4H-SiC (P63mc), F on C's site next to Ga on Si's site, 4H polytype, charge +1, spin 1/2, on the hexagonal site of Si and the quasi-cubic site of C, about C1 symmetry, nucleus: C with 4 Si at 1.88 to 1.89 Å, 4.59 Å from the atom with the most spin
functional: r2SCAN on HSE06 geometries
remark: this charge is never the stable one; in a test radical the isotropic part was over 25% off the all-electron value
A_iso(¹³C): 17.1 MHz
axial component b of the carbon-13 hyperfine tensor (A∥ = a + 2b): 1.35 MHz

the gas-phase protolysis HfCl4 + HBr → HfBrCl3 + HCl
functional: transition-state theory with Eckart tunneling on PW6B95-D3(BJ)//ωB97X-D3(BJ)
remark: the same calculation in ωB97M-V missed its lab check on rates
log₁₀ of the rate coefficient in cm³ molecule⁻¹ s⁻¹ at 100 °C in the high-pressure limit: -16.3
log₁₀ of the rate coefficient in cm³ molecule⁻¹ s⁻¹ at 200 °C in the high-pressure limit: -15.5
log₁₀ of the rate coefficient in cm³ molecule⁻¹ s⁻¹ at 300 °C in the high-pressure limit: -15.0
log₁₀ of the rate coefficient in cm³ molecule⁻¹ s⁻¹ at 400 °C in the high-pressure limit: -14.5

hydroxylated hexagonal La2O3(0001), with 10.0 OH per nm², surface O atom (bonded to 5 La; 3.3 Å below the adsorbate-free surface's top heavy atom) beside the adsorbed product of the step O-H* + AlCl3 → O-AlCl2* + HCl, coverage 0.83 per nm²
functional: HSE06 ΔSCF on r2SCAN+rVV10 geometries
remark: its lab check passed, but had no case like this; one of several forms of this termination; the surface is metastable, as it has a lower form; the product may have lower forms; a little less sure, as it converged slowly
binding energy E_b of the oxygen 1s level with respect to the vacuum level of the surface without adsorbates (calibrated to one measured line): 531.51 eV

the aqueous equilibrium [Al(C2H4NO2)2(H2O)2]⁺ + C2H4NO2⁻ ⇌ [Al(C2H4NO2)3] + 2 H2O, ligand, in any protonation state: glycinate
functional: PBE0-D3(BJ)/SMD//B3LYP-D4 with no outer waters
remark: the same calculation in ωB97M-V/SMD missed its lab check; the method's mean absolute error on like measurements is 10.0 log units
log10 of the complex formation constant at 25 °C: 15.8

clean (111)B surface of InAs with 2×2 reconstruction, reaction H2O(g) → OH* + H* (dissociative adsorption) at two atoms of one trimer (bare As and bare As), surface supercell of 1.92 nm²
functional: r2SCAN+rVV10
ZPE correction to the activation barrier, relative to the adsorbed state: -0.01 eV
ΔZPE of the transition state relative to the separated reactants: 0.04 eV
zero-point energy correction to the adsorption energy before reaction: 0.05 eV
zero-point vibrational contribution to the energy of reaction, with the separated reactants as the zero of energy and the product as the final state: -0.01 eV

wurtzite GaN (P63mc), Cd on Ga's site next to P on N's site, charge 0, spin 1/2, about Cs symmetry, nucleus: Ga with 4 N at 1.92 to 1.96 Å, 5.04 Å from the atom with the most spin, mean of 2 alike
functional: DFT-HSE06
e²qQ/h for ⁶⁹Ga: 8.98 MHz
asymmetry parameter of the electric-field-gradient (EFG) tensor: 0.43
Voronoi spin population of the atom: 0.004 electrons
p-projected spin magnetization within the atom's PAW sphere: 0.001 electrons
integrated d spin density inside the atomic PAW sphere: 0.004 electrons

In-Zn-O in the amorphous phase (In:Zn at. ratio 1:1), Zn atom (bonded to 4 O; 3.53 Å from the defect) at an O vacancy holding one H (charge +1; as H on metal; the missing O was bonded to 1 In and 2 Zn; nearest metals Zn at 1.8 Å, Zn at 1.9 Å, In at 2.4 Å, In at 3.4 Å and Zn at 3.5 Å)
functional: HSE06 on r2SCAN geometries
remark: such values missed their lab check; a learned potential made the glass
⁶⁷Zn quadrupole coupling C_Q (eQV_zz/h): 11.9 MHz

hydroxylated α-Al2O3(0001), with 5.1 terminal OH and 5.1 bridging OH per nm², recoil ejection of Al(OH) from the surface, single 14.98 eV recoil event, entire Al(OH) fragment knocked perpendicularly away from the surface, initially held by 3 Al–O bonds with its Al atom 2.31 Å lower than the highest atom, lateral cell area 1.37 nm², 0 K
functional: r2SCAN molecular dynamics
net potential-energy increase ΔE_p after 108.79 fs: 12.18 eV

bare β-Si3N4(0001), Zr atom (bonded to 4 N, and to 3 N of the surface) of intact adsorbed Zr(NEtMe)4, coverage 0.67 per nm²
functional: PBEsol ΔSCF on r2SCAN+rVV10 geometries
remark: not checked against measurements; the surface is metastable, as it has a lower form; partly dissociated, with a bond stretched by over 18%; less sure for a transition metal in a compound
core-level Zr 3d5/2 binding-energy shift (relative to Zr bonded to 4 N in gaseous Zr(NEtMe)4): 1.87 eV

Hf at the Σ5 (001) twist GB in fcc Rh, solute swapped for a Rh atom 1.1 Å from the plane of the boundary, one per 0.72 nm² of boundary area
functional: DFT-r2SCAN
remark: this method missed its lab check
segregation energy relative to a substitutional site in bulk Rh (negative = favorable segregation): -0.12 eV

O vacancy close to the Ge(001)/GeO2 interface, 2.1 Å into the amorphous GeO2 from interface 1, total charge 0, reaction: Ge-Ge + HF → Ge-F + H-Ge
functional: DFT-r2SCAN
remark: one path at one site in one model; the reactants have a lower arrangement; not checked against measurements
formation energy of the initial state from the neutral site and gas-phase HF: -0.25 eV

InGaZnO4 with an amorphous structure, O atom (bonded to 3 In and 1 Zn; 3.64 Å from the defect) at an O vacancy (charge +2; the missing O was bonded to 2 Ga and 1 Zn; nearest metals Zn at 2.1 Å, Ga at 2.4 Å, Zn at 2.9 Å, Ga at 2.9 Å and In at 3.1 Å)
functional: HSE06 on r2SCAN geometries
remark: such values missed their lab check; a learned potential made the glass
C_Q (e²qQ/h) of ¹⁷O: -3.36 MHz

interstitial H in amorphous In-Ga-Zn oxide (In:Ga:Zn = 1:3:2), 168-atom sample no. 1
functional: HSE06 + transition-state theory with r2SCAN prefactors
remark: a learned potential made the glass; the activation energy is too high, to judge by measurements
common logarithm of the defect's diffusion coefficient in cm² s⁻¹, charge state +1, 100 °C: -19.1
common logarithm of the defect's diffusion coefficient in cm² s⁻¹, charge state +1, 200 °C: -15.4

dissociation of adsorbed HCOOH into adsorbed HCOO and H on Pt(111)
functional: optB88-vdW//rev-vdW-DF2
remark: not checked against measurements
energy change of the surface reaction, each species adsorbed on its own: -0.06 eV

bare Cu(111), surface Cu atom (bonded to 9 Cu, and to Cl and Ge of the adsorbate; 0.1 Å above the adsorbate-free surface's top heavy atom; one of 2 alike) beside intact adsorbed GeCl2, coverage 1.14 per nm²
functional: RPBE ΔSCF on r2SCAN+rVV10 geometries
remark: its lab check passed, but had no case like this; at best metastable, as a reacted form is lower
Cu 2p3/2 BE (vs. E_F, one-point calibration to experiment): 932.72 eV
ΔE_B(Cu 2p3/2) relative to the substrate line: -0.09 eV

gas-phase protolysis Ir(cod)Cp + HCl → Ir(cod)Cl + CpH, cod: 1,5-cyclooctadiene
functional: ωB97X-D3(BJ)
newly formed Ir–Cl bond distance in product 1: 2.29 Å
MBO of the newly formed Ir–Cl bond in product 1: 0.84
Hirshfeld partial charge on the Ir atom of the first product: 0.24 e
length of the newly formed H–C bond in the second product: 1.11 Å
BO_Mayer(H–C) of the new bond in product 2: 0.92

the aqueous cleavage of the Si-Si bond of SiF3-SiH2SiH3 (a cluster model of silicon) by HF2⁻, 3 further explicit waters, etchant at 1 mol/L, associative path
functional: ωB97M-V/SMD//B3LYP-D4
remark: this method missed its lab check; no saddle was found, so a constrained structure stands in for it
first transition-state free energy referenced to the reactants at infinite separation (silicon–fluorine bond formation, 25 °C): 25.6 kJ mol⁻¹

a-In–Ga–Zn–O with cation ratio In:Ga:Zn = 2:1:1, Ga atom (bonded to 5 O; 3.94 Å from the defect) at an O vacancy (charge 0; the missing O was bonded to 2 In, 1 Ga and 1 Zn; nearest metals Ga at 2.2 Å, Zn at 2.2 Å, In at 2.3 Å, In at 2.6 Å and In at 3.0 Å)
functional: LAK on r2SCAN geometries
remark: such values missed their lab check; a learned potential made the glass; includes a lasting rearrangement of the glass
⁷¹Ga QCC (C_Q): 9.7 MHz

amorphous SiO2 with 1.4 free OH per nm², etch step (*O)2SiF2 + HF(g) → (*O)SiF3 + *OH (HF breaking the Si-O back bond, with a neighbouring group of the surface as the proton's relay; once the site has reacted with 1 HF), at the Si that starts bonded to F at 1.58, F at 1.58, O at 1.59 and O at 1.60 Å, whose 1.60 Å bond breaks, 1.45 nm² cell
functional: HSE06-D3(BJ)//r2SCAN+rVV10 with a CCSD(T) cluster correction
remark: r2SCAN+rVV10 missed its lab check on barriers; in some methods the barrier is that of a needless saddle; one patch of a glass that a learned potential made; one site of one small amorphous model; other bonds change too; the surface is metastable, as it has a lower form
reaction barrier measured from the adsorbed initial state: 1.58 eV
overall reaction barrier, taken as the greatest climb from any state to one after it: 1.58 eV

aqueous-phase acid hydrolysis by H3O⁺ of the Si–O linkage in tin silicate modeled as the cluster SiF3-OSn(OH)3, extra explicit waters: 3, etchant: 1 M, mechanism: associative
functional: ωB97M-V/C-PCM//B3LYP-D4
remark: this method missed its lab check; a structure keeps a stray imaginary mode; includes the metal's uptake of water; the metal may hold too few waters; forms with a further bridge, which can be much lower, were left out
relative Gibbs energy of TS2 (2 H transfers, 25 °C, separated reactants = 0): 14.3 kJ mol⁻¹

Ge_Al substitution in the Mo(110)/amorphous Al2O3/Mo(110) sandwich containing 6.2 extra O per nm², 2.4 Å from the electrode's outer plane at interface 1, at a site bonded to 5 O, 8.9×10¹³ per cm²
functional: DFT-HSE06
remark: one site in one model; includes a wider rearrangement of the stack; only its sign was checked against measurements
ΔΦ_B,n (> 0 when the effective work function increases): -0.13 eV

the aqueous conversion of [Au(C3H3O4)(H2O)3]²⁺ (square planar, singlet, ligand bound by 1 carboxyl O, protonated at carboxyl O) to [Au(C3H4O4)(OH)(H2O)2]²⁺ (square planar, singlet, ligand bound by 1 carboxyl O, protonated at carboxyl O ×2), balanced by liquid water; ligand, in any protonation state: malonate
functional: PBE0-D3(BJ)/SMD//B3LYP-D4 with no outer waters
remark: not checked against measurements
ΔG°(25 °C): 10.5 kJ mol⁻¹

monoclinic zirconium dioxide (P2_1/c, monoclinic), Cl_O-V_Zr, charge -1, at a 3-fold site of O, C1 symmetry, atom: the defect's Cl, with 1 O and 2 Zr as neighbours
functional: DFT-r2SCAN
on-site force constant along the stiffest axis (all other atoms fixed): 24.2 eV/Å²
intermediate principal value of the onsite force-constant tensor Φ_ii (all other atoms clamped): 5.07 eV/Å²
lowest eigenvalue of the single-atom Hessian (all other atoms frozen): 2.79 eV/Å²

dissociation of adsorbed CH3CH(CH3)O into adsorbed CH3C(CH3)O and H on Co(0001)
functional: r2SCAN+rVV10//rev-vdW-DF2
remark: not checked against measurements
energy change of the surface reaction, each species adsorbed on its own: 0.34 eV

ordered Hf0.5Zr0.5O2 (Pc, monoclinic), N_O-N_O, polar orthorhombic phase, Hf and Zr in alternate (001) planes, charge +3, spin 1/2, on the O site with 2 Hf and 1 Zr at a mean 2.11 Å and the O site with 2 Hf and 2 Zr at a mean 2.19 Å, about C1 symmetry, nucleus: N with 1 N at 1.17 Å, 1 Hf at 2.21 Å and 1 Zr at 2.26 Å, part of the defect, 1.17 Å from the atom with the most spin
functional: r2SCAN on HSE06 geometries
remark: in a test radical the isotropic part was over 25% off the all-electron value
isotropic part of the nitrogen-14 hyperfine tensor: 5.75 MHz
axial part b of the ¹⁴N hyperfine interaction (A∥ = a_iso + 2b): 18.3 MHz

Zn-site-doped InGaZnO4 (R3m, Si/(Si + Zn) = 4 at.%, N_Si = 4.9×10²⁰ cm⁻³), host crystal with unmixed Ga and Zn layers at its undoped r2SCAN lattice constants, regularly spaced neutral dopants on sites with mirror symmetry only, without spin-orbit effects
functional: LAK on r2SCAN geometries
remark: not checked against measurements
Fermi energy measured from the bottom of the conduction band for rigid filling of the undoped host bands with as many electrons: 1.107 eV
DOS(E_F) of the pristine host under equivalent rigid-band electron doping: 1.7e+21 per eV per cm³

ordered Mg0.25Zn0.75Se (P-43m, cubic), Pt_Mg center, chemically ordered alloy
functional: DD-RSH-CAM
remark: spin-orbit coupling matters here, and is left out; less sure for a partly filled d or f shell; a charge may not be stable
charge-state transition level (2+/+) referenced to the VBM: 0.00 eV
charge-state transition level (2+/+) under the CBM: 3.37 eV
charge-state transition level (-/2-) referenced to the VBM: 3.08 eV
charge-state transition level (-/2-) under the CBM: 0.29 eV

Ga single atom + V_Se(top) in free-standing InSe monolayer
functional: RPBE on r2SCAN+rVV10 geometries
remark: the same calculation in r2SCAN+rVV10 missed its lab check; a lower state that displaces an atom of the sheet isn't counted
depth of the deepest binding site below the free-atom energy (positive if bound): 1.05 eV
energy relative to an adatom on the pristine sheet at its deepest site: -0.27 eV

SnS monolayer (SnS structure type), at -2% strain along the armchair axis with the other axis held, in a form that is relaxed from a start with the two planes slid opposite ways, and the metals close together between the chalcogens, on the polar form's lattice
functional: DFT-r2SCAN
remark: not checked against measurements
relative energy E_rel with the polar configuration as reference: 371.76 meV per 4-atom cell

rutile SnO2 (P42/mnm), S on O's site, net spin 0 μB at charge +2 and 1 μB at charge +1, in a metastable form at charge +2
functional: DD-r2SCAN
remark: one charge is never the lowest (negative U)
mass-weighted structural difference ΔQ = (Σ m_i ΔR_i²)^½ between charge states +2 and +1: 7.10 amu^½ Å
peak atomic displacement for the +2/+1 charge-state pair: 0.77 Å

w-aluminum nitride, B_Al-Ca_Al, charge 0, spin 1/2, about Cs symmetry, nucleus: Al with 4 N at 1.82 to 1.91 Å, 1.91 Å from the atom with the most spin, mean of 2 alike
functional: r2SCAN on HSE06 geometries
²⁷Al nuclear quadrupole coupling constant (NQCC): 5.11 MHz
Voronoi spin population of the atom: -0.002 electrons

cobalt aluminide (Pm-3m, cubic), antisite disorder, Bragg–Williams order parameter 0.75, with 1 for perfect order and 0 for complete disorder, initialized ferromagnetically
functional: DFT-PBEsol
remark: from only two cells
closest Al···Al contact: 2.47 Å
d_min(Al–Co): 2.33 Å
closest Co···Co contact: 2.33 Å